{"formula": "NiGaTeO6", "sg": "P-31c", "xc": "r2SCAN+U", "DOS effective mass m_d* of the conduction band [m_e]": 6.6, "N_C (300 K) [cm^-3]": 4.2e+20, "ΔE to next CB (same spin) [eV]": 0.00, "effective mass (holes) [m_e]": 2.0, "effective hole mass for density of states calculations [m_e]": 2.6, "300 K effective density of valence-band states N_V [cm^-3]": 1e+20}
{"formula": "C₁₆H₂₂La₂O₁₄P₄", "sg": "P-1", "xc": "r2SCAN+rVV10", "DOS effective mass m_d* of the conduction band [m_e]": 5.2, "N_C (300 K) [cm^-3]": 3e+20, "energy separation between the two lowest conduction bands [eV]": 0.04, "effective mass (holes) [m_e]": 7.7, "effective hole mass for density of states calculations [m_e]": 9.2, "300 K effective density of valence-band states N_V [cm^-3]": 7e+20}
{"formula": "Fe₃O₄", "sg": "Cmcm", "xc": "r2SCAN+U", "DOS effective mass m_d* of the conduction band [m_e]": 11, "N_C (300 K) [cm^-3]": 9.5e+20, "ΔE to next CB (same spin) [eV]": 0.00, "effective mass (holes) [m_e]": 9.2, "effective hole mass for density of states calculations [m_e]": 12, "300 K effective density of valence-band states N_V [cm^-3]": 1e+21}
{"formula": "C₁₄H₂₂O₄", "sg": "P2₁", "xc": "r2SCAN+rVV10", "DOS effective mass m_d* of the conduction band [m_e]": 3.1, "N_C (300 K) [cm^-3]": 1.4e+20, "energy separation between the two lowest conduction bands [eV]": 0.03, "effective mass (holes) [m_e]": 17, "effective hole mass for density of states calculations [m_e]": 15, "300 K effective density of valence-band states N_V [cm^-3]": 1.5e+21}
{"formula": "SrHgPaBr₆", "sg": "P-31c", "xc": "r2SCAN+rVV10", "DOS effective mass m_d* of the conduction band [m_e]": 14, "N_C (300 K) [cm^-3]": 1.3e+21, "ΔE to next CB (same spin) [eV]": 0.00, "energy of the opposite-spin conduction band minimum above the CBM [eV]": 0.45, "effective hole mass for density of states calculations [m_e]": 10, "300 K effective density of valence-band states N_V [cm^-3]": 8.3e+20}
{"formula": "K₄Mo₃O₇(O₂)₄·2H₂O", "sg": "P-1", "xc": "r2SCAN", "DOS effective mass m_d* of the conduction band [m_e]": 11, "N_C (300 K) [cm^-3]": 8.7e+20, "energy separation between the two lowest conduction bands [eV]": 0.05, "effective mass (holes) [m_e]": 20, "effective hole mass for density of states calculations [m_e]": 12, "300 K effective density of valence-band states N_V [cm^-3]": 9.9e+20}
{"formula": "BaSm2Ti3O10", "sg": "Cmcm", "xc": "r2SCAN", "DOS effective mass m_d* of the conduction band [m_e]": 1.3, "N_C (300 K) [cm^-3]": 3.6e+19, "energy separation between the two lowest conduction bands [eV]": 0.31, "effective mass (holes) [m_e]": 1.7, "effective hole mass for density of states calculations [m_e]": 3.0, "300 K effective density of valence-band states N_V [cm^-3]": 1.3e+20}
{"formula": "ThWO₄(TeO₃)", "sg": "P2₁/c", "xc": "r2SCAN", "DOS effective mass m_d* of the conduction band [m_e]": 2.0, "N_C (300 K) [cm^-3]": 7.2e+19, "energy separation between the two lowest conduction bands [eV]": 0.00, "effective mass (holes) [m_e]": 1.5, "effective hole mass for density of states calculations [m_e]": 1.6, "300 K effective density of valence-band states N_V [cm^-3]": 5e+19}
{"formula": "cubic Ni₃B₇O₁₃I boracite", "xc": "r2SCAN+U", "DOS effective mass m_d* of the conduction band [m_e]": 20, "N_C (300 K) [cm^-3]": 2.2e+21, "ΔE to next CB (same spin) [eV]": 0.00, "effective mass (holes) [m_e]": 7.6, "effective hole mass for density of states calculations [m_e]": 19, "300 K effective density of valence-band states N_V [cm^-3]": 2e+21}
{"formula": "FeTc₂F₈", "sg": "P-1", "xc": "r2SCAN+U", "DOS effective mass m_d* of the conduction band [m_e]": 32, "N_C (300 K) [cm^-3]": 4.4e+21, "ΔE to next CB (same spin) [eV]": 0.00, "effective hole mass for density of states calculations [m_e]": 30, "300 K effective density of valence-band states N_V [cm^-3]": 4.2e+21, "spacing between the uppermost valence band and the next one of like spin [eV]": 0.85}
{"formula": "RbTl2NpF8", "sg": "I-4m2", "xc": "r2SCAN", "DOS effective mass m_d* of the conduction band [m_e]": 9.6, "N_C (300 K) [cm^-3]": 7.4e+20, "ΔE to next CB (same spin) [eV]": 0.33, "energy of the opposite-spin conduction band minimum above the CBM [eV]": 1.39, "effective mass (holes) [m_e]": 5.2, "effective hole mass for density of states calculations [m_e]": 4.5}
{"formula": "Cs₄CaPu₃O₁₂", "sg": "Im-3m", "xc": "r2SCAN", "DOS effective mass m_d* of the conduction band [m_e]": 9.2, "N_C (300 K) [cm^-3]": 7e+20, "ΔE to next CB (same spin) [eV]": 0.00, "energy of the opposite-spin conduction band minimum above the CBM [eV]": 1.20, "effective mass (holes) [m_e]": 1.4, "effective hole mass for density of states calculations [m_e]": 1.2}